Relaxed structures from a DFT study of O on As's site near the interface of Al2O3 on As-terminated In0.5Ga0.5As(001)

They can include metastable forms and reference structures, such as a clean host or a free molecule. Learned potentials proposed many of the starting structures, and made any amorphous part.

A periodic cell (Al116As111Ga48H8In48O163, charge -1), relaxed in HSE06:
494
Lattice="11.849 11.7451 0 -11.849 11.7451 0 -0.5169 -0.4714 31.2563" pbc="T T T"
As 4.16 4.69 0.19
As -10.897 12.445 0.224
As 0.951 12.449 0.229
As -3.897 13.777 0.235
As 7.956 13.793 0.245
As 4.16 16.443 0.193
As -3.714 7.705 0.272
As -3.711 19.447 0.279
As -1.198 4.781 0.382
H 5.258 5.723 0.391
As -1.187 16.539 0.395
H 5.259 17.477 0.391
As 0.664 6.454 0.476
As 0.675 18.209 0.491
As -8.372 9.322 0.625
As 3.482 9.323 0.626
As -2.229 9.655 0.646
As 9.62 9.655 0.648
In -6.047 8.687 1.543
In 5.806 8.686 1.545
In -0.035 2.714 1.559
Ga -9.172 11.442 1.611
Ga 2.678 11.441 1.611
In -0.031 14.465 1.565
In -6.109 14.655 1.663
In 5.738 14.658 1.665
Ga -3.306 11.708 1.753
Ga 8.544 11.711 1.75
Ga 2.632 5.679 1.887
Ga -2.832 5.878 1.863
In -0.136 8.558 1.878
Ga 2.638 17.428 1.899
Ga -2.826 17.632 1.872
In -0.136 20.314 1.884
As -7.708 13.022 3.01
As 4.144 13.025 3.011
As -4.454 4.36 3.121
As -1.742 13.092 3.112
As 10.107 13.089 3.112
As -4.451 16.106 3.115
As 4.204 7.151 3.167
As -4.586 10.127 3.205
As 7.268 10.13 3.204
As 4.204 18.904 3.178
As 1.434 4.07 3.285
As 1.412 10.084 3.294
As 1.44 15.819 3.293
As 1.412 21.836 3.3
As -1.692 7.235 3.506
As -1.685 18.99 3.514
In -6.175 11.621 4.64
In 5.684 11.627 4.638
Ga -3.139 14.526 4.594
Ga 8.71 14.518 4.597
Ga 2.826 8.59 4.678
In -0.238 11.568 4.664
In 11.606 11.569 4.672
Ga -8.982 14.424 4.682
Ga 2.875 14.427 4.687
In -6.118 17.424 4.684
In 5.729 17.423 4.69
Ga 2.819 20.34 4.689
In -0.113 5.592 4.768
Ga -3.184 8.695 4.77
Ga 8.67 8.705 4.775
In -0.105 17.347 4.774
As -7.7 10.111 6.147
As 4.16 10.109 6.132
As -10.407 12.981 6.131
As -4.505 13.044 6.084
As 1.454 12.975 6.122
As 7.349 13.04 6.1
As -1.793 4.172 6.166
As 1.473 7.121 6.163
As -4.545 7.166 6.17
As -1.779 10.122 6.195
As 10.066 10.133 6.213
As -7.649 15.902 6.16
As -1.791 15.929 6.161
As 4.199 15.91 6.175
As -4.541 18.913 6.163
As 1.471 18.876 6.183
In -0.147 2.715 7.612
Ga 2.815 5.641 7.61
Ga -3.149 5.686 7.617
In -6.118 8.645 7.646
In -0.154 8.598 7.613
In 5.748 8.657 7.637
Ga 2.799 11.528 7.64
Ga -3.151 11.588 7.608
Ga 8.698 11.59 7.645
In -6.06 14.462 7.647
In -0.134 14.467 7.588
Ga -3.15 17.437 7.619
Ga 2.815 17.397 7.633
In -0.165 20.349 7.632
Ga -9.067 11.535 7.651
In 5.793 14.465 7.654
As -1.731 13 9.044
As -4.505 4.236 9.115
As 1.44 4.199 9.083
As -1.761 7.129 9.081
As 4.16 7.132 9.051
As 1.449 10.047 9.099
As -10.426 10.068 9.123
As -4.491 10.104 9.082
As 7.362 10.092 9.121
As -7.668 12.994 9.113
As 4.187 12.992 9.11
As 10.095 13.021 9.1
As 1.432 15.945 9.082
As -4.49 15.961 9.101
As -1.776 18.886 9.104
As 4.148 18.885 9.095
Ga -3.106 2.767 10.549
In 5.727 5.694 10.546
Ga -3.123 8.621 10.547
In -0.144 11.541 10.543
Ga -3.072 14.47 10.503
In -0.181 5.644 10.564
Ga 2.809 8.549 10.565
In -6.06 11.538 10.605
In 5.785 11.542 10.618
Ga -9.032 14.488 10.561
Ga 2.816 14.488 10.554
In -0.203 17.377 10.565
In 5.717 17.434 10.597
Ga -3.137 20.347 10.616
Ga 2.779 20.319 10.595
In -0.172 23.288 10.59
As 1.433 7.073 12.034
As -4.533 7.18 12.021
As -7.64 10.015 12.024
As -1.708 10.045 11.991
As 4.237 9.965 12.014
As -4.371 13.002 11.991
As 1.44 13.042 11.987
As -10.439 13.076 12.018
As 7.376 13.096 12.037
As -1.698 15.814 12.034
As 1.364 18.847 12.04
As -1.751 4.17 12.065
As 4.184 4.206 12.062
As 10.083 10.097 12.081
As 4.134 15.957 12.081
As -4.52 18.82 12.063
Ga 2.841 11.512 13.319
Ga -3.176 5.674 13.428
Ga -8.994 11.583 13.355
In -5.887 14.551 13.415
Ga -3.267 17.115 13.409
In -0.129 8.585 13.497
Ga -2.898 11.625 13.491
Ga 8.759 11.671 13.514
Ga 2.665 17.358 13.549
In -0.244 20.274 13.55
In -0.151 2.746 13.616
Ga 2.74 5.597 13.556
In 5.786 8.535 13.622
In -6.069 8.605 13.628
In -0.151 14.348 13.642
In 5.803 14.546 13.564
O -4.338 15.821 14.356
As -10.432 10.203 14.806
As 1.489 10.155 14.824
As -7.582 13.028 14.81
As 4.148 12.967 14.805
As -1.842 7.107 14.873
As -4.372 10.224 14.868
As 7.402 10.205 14.91
As -1.991 18.684 14.88
As 4.108 7.001 15.03
As 4.012 18.856 14.966
As -4.541 4.392 15.068
As -1.783 13.036 15.139
As -1.717 1.306 15.155
As 1.406 4.18 15.17
As 1.351 15.925 15.154
Ga -3.021 8.753 16.325
Ga 2.895 8.789 16.304
Ga -8.991 8.88 16.309
Ga -4.327 15.74 16.282
Ga -3.074 20.427 16.297
In 5.63 11.524 16.377
In -6.038 11.597 16.38
Ga -9.057 14.192 16.438
Ga 2.764 14.236 16.434
Ga -3.144 2.915 16.476
In -0.297 5.763 16.492
In -0.1 11.503 16.488
In -0.363 17.463 16.544
In -11.94 11.467 16.607
In 5.517 17.458 16.6
In 5.575 5.726 16.834
H -3.175 12.893 17.319
As -5.261 7.982 17.518
As 0.763 7.955 17.51
As 0.748 19.693 17.471
As 6.552 8.036 17.587
As -4.539 13.495 17.559
As -7.109 9.664 17.846
H 8.441 12.063 17.754
As -9.735 12.252 17.799
As 2.095 12.279 17.77
As 7.328 13.092 17.77
As 4.559 15.239 17.778
As -1.161 9.468 17.905
As 4.66 9.63 17.901
As -7.361 15.202 17.873
As -1.214 21.152 17.875
As -1.866 4.515 18.254
As -1.919 16.31 18.323
H 1.04 19.398 18.928
H 1.07 7.641 18.96
Al 2.992 15.725 19.44
Al 2.957 3.987 19.504
O -2.306 11.589 19.645
O 1.371 4.706 19.79
O -4.972 5.917 19.833
O 9.612 11.508 19.763
O 1.402 16.439 19.763
Al -0.186 3.76 19.881
Al -4.941 7.869 19.911
O -0.027 13.752 19.937
Al -0.202 15.555 19.866
O -4.96 17.691 19.882
O -0.006 1.975 19.968
Al -3.218 5.737 19.976
Al 6.91 7.88 19.967
Al -4.403 13.579 20.028
Al -3.182 17.524 20.013
Al -10.28 12.802 20.093
Al 1.532 12.825 20.05
O -4.927 9.636 20.195
O 6.929 9.652 20.239
Al 7.469 13.51 20.192
O -7.416 12.143 20.325
O 4.536 12.138 20.308
O -3.088 7.513 20.396
Al -3.557 10.734 20.436
Al -1.493 12.858 20.433
Al -1.444 1.061 20.512
O -2.712 2.349 20.53
Al 8.329 10.698 20.542
Al -6.286 10.854 20.521
O -2.757 14.13 20.506
O -3.101 19.297 20.461
O 3.803 5.201 20.594
Al 5.623 10.861 20.641
O 3.818 16.931 20.561
O -4.786 11.985 20.744
Al -7.352 13.777 20.693
Al 4.504 13.757 20.717
O -9.153 14.278 20.716
O 2.734 14.269 20.658
O -5.742 14.591 20.689
O 6.113 14.573 20.701
Al -6.377 5.767 20.876
Al 5.47 5.777 20.909
O 7.13 11.946 20.967
Al 2.125 17.606 21.048
Al 2.113 5.879 21.078
O -6.405 7.53 21.087
O 5.432 7.543 21.123
O -10.754 11.635 21.286
O 1.119 11.657 21.268
O 2.609 7.557 21.426
O 2.624 19.288 21.406
O -0.707 3.874 21.611
O -3.105 4.978 21.604
O 0.376 6.41 21.635
Al -2.041 8.306 21.648
O -0.694 15.595 21.623
O -3.094 16.743 21.64
O 0.387 18.144 21.615
Al -2.025 20.03 21.708
O -0.331 8.919 21.845
O -2.726 9.957 21.812
O 9.127 9.915 21.912
O -0.321 20.647 21.866
Al -2.517 3.341 22.022
Al -7.713 8.346 21.996
Al 4.119 8.355 22.023
O -7.134 10.065 21.973
O 4.714 10.073 22.024
Al -2.533 15.089 22.014
O -1.374 12.534 22.226
O -1.364 0.769 22.298
Al 0.636 10.431 22.348
O -5.608 5.148 22.407
Al 1.051 7.883 22.406
Al -5.668 15.086 22.446
O -5.611 16.892 22.432
Al 1.073 19.61 22.393
Al 0.629 22.157 22.378
O 1.981 4.778 22.519
O -7.426 14.431 22.474
O 4.422 14.423 22.478
Al 6.179 15.092 22.454
O 1.994 16.526 22.503
Al 0.186 4.997 22.647
Al 0.193 16.739 22.638
Al 2.705 3.193 22.683
O -4.058 14.329 22.663
O 7.793 14.318 22.652
Al 2.713 14.948 22.682
Al -3.926 5.917 22.914
Al -3.924 17.664 22.943
O -2.596 7.205 22.967
O -9.934 9.413 23.034
O 1.905 9.428 23.037
O -2.576 18.94 23.026
Al -2.119 10.945 23.143
Al 9.728 10.9 23.239
Al -0.437 1.874 23.339
O 1.237 2.44 23.301
Al -0.435 13.633 23.284
O 1.249 14.188 23.28
Al -7.062 11.001 23.539
Al 4.784 11.005 23.586
O -1.753 3.021 23.685
O -7.75 7.743 23.704
O 4.084 7.748 23.726
O -5.962 12.508 23.734
O -1.762 14.755 23.677
O -0.462 10.783 23.781
O 5.884 12.514 23.758
O -0.449 22.499 23.833
O -3.389 11.8 23.988
O 8.457 11.795 24.036
Al -4.391 13.259 24.017
Al 7.46 13.255 24.024
O 1.217 7.33 24.105
O -8.316 12.276 24.099
O 3.531 12.281 24.115
O 1.237 19.052 24.091
O -4.768 7.058 24.239
O -0.407 5.188 24.333
O 7.075 7.071 24.25
O -5.727 10.023 24.335
O -5.737 14.903 24.314
O 6.116 14.916 24.31
O -0.406 16.925 24.325
O -3.532 4.878 24.382
O 6.116 10.032 24.378
Al -7.218 13.704 24.413
Al 4.628 13.711 24.426
O -3.539 16.624 24.407
Al -9.271 8.583 24.55
O -2.81 9.458 24.481
O 3.222 3.301 24.599
Al -3.048 7.743 24.61
Al 2.564 8.595 24.56
O 9.034 9.462 24.55
O 3.224 15.052 24.597
Al -3.06 19.487 24.652
Al -6.468 7.196 24.77
Al 5.374 7.194 24.783
O -8.087 9.986 24.827
Al -1.895 4.31 24.904
O 3.752 9.991 24.85
Al -4.142 10.464 24.91
Al -1.896 16.042 24.893
O -0.023 1.423 25.011
Al 7.695 10.469 24.966
O -0.024 13.17 24.967
Al -5.177 4.66 25.088
Al -5.187 16.391 25.092
Al 1.544 2.406 25.188
Al 1.533 14.151 25.176
O 5.095 5.489 25.257
Al 0.813 6.106 25.331
O 5.098 17.238 25.251
Al 0.82 17.836 25.32
Al -11.972 11.487 25.405
Al -0.134 11.491 25.363
Al -8.823 11.462 25.651
Al 3.009 11.469 25.663
Al 3.581 4.618 25.79
O -3.957 13.418 25.808
O 7.892 13.435 25.816
Al 3.589 16.363 25.791
O 2.474 5.919 25.941
O -2.265 7.009 25.942
O -10.49 10.755 25.934
O 1.34 10.756 25.919
O 2.479 17.659 25.939
Al -6.53 9.86 25.955
Al 5.302 9.858 25.993
O -2.289 18.751 25.986
O 1.006 3.695 26.229
O -6.912 13.72 26.248
O 0.999 15.442 26.221
O -6.529 8.105 26.3
O 5.313 8.1 26.314
O 2.225 8.455 26.317
O -9.388 13.055 26.269
O 2.451 13.064 26.271
O 4.936 13.737 26.255
O 2.232 20.197 26.308
O -1.988 15.207 26.445
O -1.991 3.471 26.453
O -1.509 11.816 26.472
O 10.33 11.813 26.49
Al -2.328 1.686 26.605
O -4.734 10.254 26.554
O 7.092 10.256 26.601
Al -2.329 13.426 26.593
Al -5.302 14.092 26.75
O -5.043 15.854 26.741
O 6.81 15.869 26.738
Al 6.547 14.108 26.756
O 0.3 6.716 26.928
O -7.431 11.113 26.857
O 4.402 11.127 26.874
O 0.306 18.46 26.908
Al -1.266 7.568 27.242
Al -1.247 19.304 27.249
O -0.701 9.262 27.268
Al 1.136 9.57 27.335
O -0.699 21.005 27.274
Al 1.143 21.313 27.335
O 3.513 3.86 27.438
O 3.505 15.61 27.44
Al 2.158 7.002 27.47
Al -8.343 13.784 27.517
Al 3.497 13.791 27.522
Al 2.155 18.745 27.46
Al 1.12 3.659 27.965
Al -6.642 7.63 28.033
Al 5.213 7.624 28.046
Al -1.21 10.844 27.972
Al 10.629 10.836 27.988
Al 1.117 15.407 27.959
Al -4.149 10.024 28.215
O 3.835 18.284 28.244
Al -2.154 3.72 28.311
Al -5.094 4.864 28.336
O 3.838 6.537 28.251
Al 7.682 10.03 28.261
Al -2.153 15.457 28.298
Al -5.089 16.595 28.338
O -2.475 1.946 28.374
O -5.261 6.597 28.421
O 6.591 6.583 28.424
O -3.442 8.471 28.366
O 8.383 8.478 28.413
O -11.379 11.136 28.371
O 0.478 11.135 28.37
O -2.474 13.683 28.364
O -4.95 13.781 28.416
O 6.897 13.793 28.422
O 1.86 2.131 28.609
Al -7.091 11.217 28.617
Al 4.753 11.238 28.634
O 1.855 13.88 28.61
O 1.786 20.203 28.647
O -0.485 4.113 28.661
O 1.698 5.288 28.696
O 1.787 8.462 28.653
O -2.795 11.12 28.689
O 9.046 11.126 28.708
O -0.489 15.852 28.662
O 1.69 17.035 28.699
O -3.388 4.926 28.75
O -1.509 6.764 28.827
O -7.136 9.167 28.773
O 4.717 9.167 28.774
O -3.383 16.662 28.75
O -1.502 18.508 28.835
O -7.391 13.082 28.882
O 4.453 13.098 28.889
Al 3.621 4.892 28.959
O -5.293 11.177 28.97
O 6.545 11.195 29.005
Al 3.614 16.645 28.96
Al -3.409 6.868 29.092
Al -3.409 18.606 29.095
O -8.86 11.041 29.175
O 2.992 11.048 29.193
Al -3.856 12.549 29.179
Al 7.993 12.565 29.192
O -6.421 15.846 29.206
O 5.424 15.858 29.203
Al -0.07 5.745 29.306
Al -10.283 12.205 29.341
Al 1.564 12.208 29.346
Al -0.077 17.475 29.332
Al -8.777 9.281 29.575
Al 3.076 9.284 29.577
Al -6.183 14.101 29.684
Al 5.664 14.116 29.69
H -2.35 9.406 30.469
H -2.344 21.144 30.471
